Computed values

Formula, Symmetry, Functional, Remark, Result, expt.
garnet-type Ca₃Zn₃Te₂O₁₂, -, r2SCAN meta-GGA, -, maximum phonon frequency 757 cm^-1; centroid of the phonon DOS 360 cm^-1; Debye temperature ΘD based on the mean phonon frequency ⟨ω⟩ 690 K; largest phonon band gap 39 cm^-1; vibrational zero-point energy 66.9 meV/atom; isochoric specific heat capacity (298 K) 0.499 J g⁻¹ K⁻¹, -
LaB2O4F, Pbca, r2SCAN meta-GGA, -, maximum phonon frequency 1583 cm^-1; centroid of the phonon DOS 537 cm^-1; Debye temperature ΘD based on the mean phonon frequency ⟨ω⟩ 1030 K; largest phonon band gap 101 cm^-1; vibrational zero-point energy 99.9 meV/atom; isochoric specific heat capacity (298 K) 0.519 J g⁻¹ K⁻¹, -
cubic tricobalt tetraoxide, -, r2SCAN+U, -, maximum phonon frequency 723 cm^-1; centroid of the phonon DOS 439 cm^-1; Debye temperature ΘD based on the mean phonon frequency ⟨ω⟩ 843 K; largest phonon band gap 0 cm^-1; vibrational zero-point energy 81.7 meV/atom; isochoric specific heat capacity (298 K) 0.497 J g⁻¹ K⁻¹, "Debye temperature = 525 K (298 K, diffraction, neutron temperature factor)"
Hg₂OI, "C2/c, #15", r2SCAN+rVV10, -, maximum phonon frequency 531 cm^-1; highest longitudinal-optic mode frequency at the Brillouin zone centre 531 cm^-1; centroid of the phonon DOS 152 cm^-1; Debye temperature ΘD based on the mean phonon frequency ⟨ω⟩ 291 K; largest phonon band gap 91 cm^-1; vibrational zero-point energy 28.2 meV/atom, -
alpha-manganese arsenide, -, r2SCAN meta-GGA, -, maximum phonon frequency 269 cm^-1; centroid of the phonon DOS 162 cm^-1; Debye temperature ΘD based on the mean phonon frequency ⟨ω⟩ 311 K; largest phonon band gap 0 cm^-1; vibrational zero-point energy 30.1 meV/atom; isochoric specific heat capacity (298 K) 0.363 J g⁻¹ K⁻¹, -
CsReO4, Pnma, r2SCAN meta-GGA, -, maximum phonon frequency 1002 cm^-1; highest longitudinal-optic mode frequency at the Brillouin zone centre 1002 cm^-1; centroid of the phonon DOS 336 cm^-1; Debye temperature ΘD based on the mean phonon frequency ⟨ω⟩ 644 K; largest phonon band gap 560 cm^-1; vibrational zero-point energy 62.4 meV/atom, -
NdTeCl, "P4/nmm, #129", r2SCAN+rVV10, -, maximum phonon frequency 275 cm^-1; centroid of the phonon DOS 133 cm^-1; Debye temperature ΘD based on the mean phonon frequency ⟨ω⟩ 255 K; largest phonon band gap 0 cm^-1; vibrational zero-point energy 24.7 meV/atom; isochoric specific heat capacity (298 K) 0.234 J g⁻¹ K⁻¹, -
Cs₂SeBr₄, "I4/mmm, #139", r2SCAN+rVV10, -, maximum phonon frequency 206 cm^-1; highest longitudinal-optic mode frequency at the Brillouin zone centre 206 cm^-1; centroid of the phonon DOS 84 cm^-1; Debye temperature ΘD based on the mean phonon frequency ⟨ω⟩ 161 K; largest phonon band gap 10 cm^-1; vibrational zero-point energy 15.7 meV/atom, -
Ba₂ScAlSe₅, "Cmc2₁, #36", r2SCAN+rVV10, -, maximum phonon frequency 417 cm^-1; highest longitudinal-optic mode frequency at the Brillouin zone centre 417 cm^-1; centroid of the phonon DOS 149 cm^-1; Debye temperature ΘD based on the mean phonon frequency ⟨ω⟩ 285 K; largest phonon band gap 33 cm^-1; vibrational zero-point energy 27.6 meV/atom, -
thallium tetrafluoroaluminate (TlAlF₄), "C2/c, #15", r2SCAN meta-GGA, -, maximum phonon frequency 770 cm^-1; highest longitudinal-optic mode frequency at the Brillouin zone centre 766 cm^-1; centroid of the phonon DOS 292 cm^-1; Debye temperature ΘD based on the mean phonon frequency ⟨ω⟩ 561 K; largest phonon band gap 0 cm^-1; vibrational zero-point energy 54.4 meV/atom, -
BiGa₂Al(BO₃)₄, "C2, #5", r2SCAN meta-GGA, -, maximum phonon frequency 1441 cm^-1; highest longitudinal-optic mode frequency at the Brillouin zone centre 1441 cm^-1; centroid of the phonon DOS 544 cm^-1; Debye temperature ΘD based on the mean phonon frequency ⟨ω⟩ 1044 K; largest phonon band gap 180 cm^-1; vibrational zero-point energy 101.2 meV/atom, -
ilmenite-type ZnTiO3, R-3, r2SCAN meta-GGA, -, maximum phonon frequency 765 cm^-1; highest longitudinal-optic mode frequency at the Brillouin zone centre 765 cm^-1; centroid of the phonon DOS 361 cm^-1; Debye temperature ΘD based on the mean phonon frequency ⟨ω⟩ 693 K; largest phonon band gap 0 cm^-1; vibrational zero-point energy 67.2 meV/atom, -
Ca3WO6, R-3, r2SCAN meta-GGA, -, maximum phonon frequency 815 cm^-1; centroid of the phonon DOS 347 cm^-1; Debye temperature ΘD based on the mean phonon frequency ⟨ω⟩ 666 K; largest phonon band gap 65 cm^-1; vibrational zero-point energy 64.6 meV/atom; isochoric specific heat capacity (298 K) 0.485 J g⁻¹ K⁻¹, -
Ba₃CaIr₂O₉, "P-3m1, #164", r2SCAN meta-GGA, "may be too low, without LO-TO splitting", maximum phonon frequency 772 cm^-1, -
K₂Zr(IO₃)₆, "R-3, #148", r2SCAN meta-GGA, -, maximum phonon frequency 858 cm^-1; centroid of the phonon DOS 329 cm^-1; Debye temperature ΘD based on the mean phonon frequency ⟨ω⟩ 631 K; largest phonon band gap 183 cm^-1; vibrational zero-point energy 61.2 meV/atom; isochoric specific heat capacity (298 K) 0.433 J g⁻¹ K⁻¹, -
lithium hexahydroxostannate (Li₂Sn(OH)₆), "P2₁/c, #14", r2SCAN meta-GGA, -, maximum phonon frequency 3633 cm^-1; highest longitudinal-optic mode frequency at the Brillouin zone centre 3633 cm^-1; centroid of the phonon DOS 907 cm^-1; Debye temperature ΘD based on the mean phonon frequency ⟨ω⟩ 1740 K; largest phonon band gap 2290 cm^-1; vibrational zero-point energy 168.6 meV/atom, -